We ran MACE-MPA-0+D3(BJ) (machine-learned potential) on MgGa2SnO6 (space group P-3m1, No. 164) and found that its incompressibility is 58 GPa.

We ran PET-OMat-S (machine-learned potential) on TiV3Mn8 (space group P-4m2) and found that its incompressibility is 201 GPa.

When CoRh (space group Pnma, No. 62) is calculated with PET-OMat-S (machine-learned potential), the incompressibility is 119 GPa.

When CrRu3 (space group Pm-3m, No. 221) is calculated with PET-OMat-S (machine-learned potential), the incompressibility is 259 GPa.